DFT results

compound	space group	case	theory	remark	top zone-centre optical mode [cm^-1]
tetragonal NiCoLaP2	#119	+2% biaxial strain in the (001) plane	r²SCAN	without LO-TO splitting	343
monoclinic Sn2Zn3SiP6	#5	on the lattice of Zn3SiGe2P6	PBEsol	without LO-TO splitting	529
tetragonal Sn5C3Ge2	#119	-	PET-OMat-S (machine-learned potential)	without LO-TO splitting	502
monoclinic Pt5Ta	#12	+3% biaxial strain in the (001) plane, other dimensions held	r²SCAN	without LO-TO splitting	157